At the revTPSS level, CsLiSO (space group P3m1) shows a theoretical minimum direct energy gap of 1.242 eV.

According to MACE-MPA-0 (machine-learned potential), HfWSe8 (space group P422) has a bulk elastic modulus of 43 GPa.

At the GGA-PBE level, GeSi5C6 (space group P31m) shows a theoretical band gap of 2.38 eV.

At the GGA-PBEsol level, ordered Sn0.25Ge0.125Si0.625 (space group Cm) (ε_[100] = -1%, uniaxial) shows a total energy per atom referenced to zero strain of 0.779 meV atom⁻¹ and a uniaxial tensile stress (negative in compression) of -1.026 GPa.